DFT results

- C on Si's site near the interface of nitrided SiO2 on the polar faces of 4H-SiC, 0.7 Å into the 4H-SiC from interface 1, the Si face, (0001), of 4H-SiC against nitrided SiO2: DFT-r2SCAN (remark: one site in one model; the same calculation in HSE06 missed its lab check) ε(+1/0) − E_VBM, 4H-SiC 0.10 eV